Computed values

trigonal ScNiAl in P31m, trigonal, neutral Vac_{Ni} center (9-fold site), 27-atom cell, from the pure elements
functional: rev-vdW-DF2
remark: doubtful: it includes the strain energy of another functional's geometry
ΔE_f: 1.71 eV

monoclinic Ag9Cu3Sn4 in Pm, monoclinic, neutral H_{i} center, 32-atom cell, from the pure elements
functional: LDA
remark: doubtful: it includes the strain energy of another functional's geometry
ΔE_f: 0.24 eV

orthorhombic Zr2CoSi in Pmc21, orthorhombic, neutral Vac_{Si} center, 32-atom cell, from the pure elements
functional: SevenNet-l3i5 (machine-learned potential)
ΔE_f: 2.89 eV

monoclinic ordered Sn0.5Si1.5GeC in C2, monoclinic, neutral Vac_{Ge} center, 32-atom cell, from the pure elements
functional: GGA-PBEsol
ΔE_f: 2.05 eV

ordered PtS0.5Se1.5, neutral Vac_{Se} center (site 6 of 6) in a sheet, 36-atom cell, from the pure elements
functional: GGA-PBEsol
ΔE_f: 2.07 eV

tetragonal Sc2ZrPd3 in P4/mmm, tetragonal, neutral Vac_{Zr} center, 24-atom cell, from the pure elements
functional: GGA-PBEsol
remark: doubtful
ΔE_f: 2.07 eV

monoclinic Li2YScSe4 in P2/m, monoclinic, neutral Li_{Y} center, 32-atom cell, from the pure elements
functional: PET-OMat-S+D3(BJ) (machine-learned potential)
ΔE_f: 4.27 eV

orthorhombic AgRhGeS4 in Imma, orthorhombic, neutral Vac_{Rh} center, 28-atom cell, from the pure elements
functional: r²SCAN
ΔE_f: 4.75 eV